formula & case & functional & remark & result \\
\hline
fluorinated (001)-oriented m-HfO2 slab with 7.6 bridge-bonded F atoms per nm² & surface O atom (bonded to 2 Hf, and to Hf of the adsorbate; 0.1 Å below the adsorbate-free surface's top heavy atom) beside intact adsorbed HfCp(NMe2)3, coverage = 0.95/nm2 & HSE06 ΔSCF on r2SCAN+rVV10 geometries & its lab check passed, but had no case like this; one of several forms of this termination; the surface is metastable, as it has a lower form & EB(O 1s) (adsorbate-free surface E_vac = 0, calibrated to one experimental line) 536.07 eV; O 1s chemical shift referenced to the substrate's own O 1s line -0.41 eV \\
hydroxylated rutile SnO2(110) with 4.7 terminal and 4.7 bridging OH per nm² & surface O atom (bonded to 2 Sn, and to In of the adsorbate; 0.7 Å below the adsorbate-free surface's top heavy atom; one of 2 alike) beside the adsorbed product of the step O-H* + O-InMe2* → (O)2InMe* + CH4 (earlier: InMe3 binds at O-H and loses Me as CH4), coverage = 0.78/nm2 & PBEsol ΔSCF on r2SCAN+rVV10 geometries & its lab check passed, but had no case like this; the product may have lower forms & EB(O 1s) (adsorbate-free surface E_vac = 0, calibrated to one experimental line) 535.46 eV; O 1s chemical shift referenced to the substrate's own O 1s line -0.48 eV \\
fluorinated wurtzite ZnO(10-10) (F coverage 11.9 nm⁻²) & O atom (bonded to H and C, and to Zn of the surface; donating an H bond to O) of intact adsorbed MeOH, coverage = 0.75/nm2 & PBEsol ΔSCF on r2SCAN+rVV10 geometries & its lab check passed, but had no case like this; the surface is metastable, as it has a lower form & EB(O 1s) (adsorbate-free surface E_vac = 0, calibrated to one experimental line) 538.96 eV; O 1s chemical shift referenced to the substrate's own O 1s line 1.77 eV \\
TiO2(110) (rutile, clean surface) & surface O atom (bonded to 2 Ti, and to In of the adsorbate; level with the adsorbate-free surface's top heavy atom; one of 2 alike) beside the adsorbed product of the step InMe3 → InMe2* + Me*, coverage = 0.87/nm2 & r2SCAN ΔSCF on r2SCAN+rVV10 geometries & its lab check passed, but had no case like this; the product may have lower forms & EB(O 1s) (adsorbate-free surface E_vac = 0, calibrated to one experimental line) 535.67 eV; O 1s chemical shift referenced to the substrate's own O 1s line -0.39 eV; O 1s initial-state shift vs. the substrate line -0.46 eV; O 1s core-level shift from the substrate line (final-state part only) 0.07 eV \\